{"formula": "GaEt3 adsorbed on bare θ-TaN(0001), ending in Ta", "case": "coverage 1.12 per nm², reacted: split into GaC4H10 (on Ta), C2H4 (on Ta) and H (on Ta), 1 Ga-C and 1 C-H bonds opened", "xc": "vdW-DF2", "remark": "the same calculation in r2SCAN+rVV10 missed its lab check; the surface is metastable, as it has a lower form; other products may be lower", "reactive adsorption energy from the gas (negative if exothermic) [eV]": -3.81}
{"formula": "MeOH adsorbed on bare amorphous HfO2", "case": "coverage 0.84 per nm², reacted: split into CH3O (on Hf) and H (on O), 1 O-H bond opened", "xc": "rev-vdW-DF2//r2SCAN+rVV10", "remark": "not checked against measurements; one small patch, and a learned potential made the glass; other products may be lower", "reactive adsorption energy from the gas (negative if exothermic) [eV]": -2.09}
{"formula": "O₂ on a GaAs(100)-(2×2) surface terminated by As-S heterodimers", "case": "coverage 0.78 per nm², reacted: split into 2 × O (on As and Ga), 1 O-O bond opened", "xc": "r2SCAN+rVV10", "remark": "not checked against measurements; other products may be lower", "reactive adsorption energy from the gas (negative if exothermic) [eV]": -3.56}
{"formula": "aniline adsorbed on α-cristobalite SiO2(101) with 4.9 OCH3 per nm²", "case": "coverage 0.61 per nm², reacted: split into C7H9N (with CH3 from the surface, unbound) and H (on O), 1 N-H bond opened", "xc": "RPBE-D3//r2SCAN+rVV10", "remark": "not checked against measurements; other products may be lower", "reactive adsorption energy from the gas (negative if exothermic) [eV]": -1.00}